DFT results

| crystal | case | theory | remark | Hf 4f7/2 binding energy shift relative to Hf bonded to 4 Cl in gas-phase HfCl4 [eV] | initial-state contribution to the hafnium 4f7/2 chemical shift from hafnium with 4 bonded chlorine neighbours in HfCl4 vapour [eV] | final-state effect on the Hf 4f7/2 core-electron binding energy shift from Hf bonded to 4 Cl in gaseous HfCl4 [eV] |
|---|---|---|---|---|---|---|
| α-cristobalite SiO2(101) with 4.9 single silanols per nm² | Hf atom (in Cl3Hf; bonded to 3 Cl, and to 2 O of the surface) of the adsorbed product of the step O-H* + HfCl4 → O-HfCl3* + HCl, coverage 0.61 per nm² | r2SCAN ΔSCF on r2SCAN+rVV10 geometries | not checked against measurements; the product may have lower forms; less sure for a transition metal in a compound | -1.01 | -0.42 | -0.59 |